According to MEAM (force field), MnFe3 in Pm-3m (remark: without LO-TO splitting) has a highest optical phonon frequency at Γ of 218 cm^-1.

At the MACE-MPA-0 (machine-learned potential) level, AlCd2 in I4/mmm (remark: without LO-TO splitting) shows a highest optical phonon frequency at Γ of 203 cm^-1.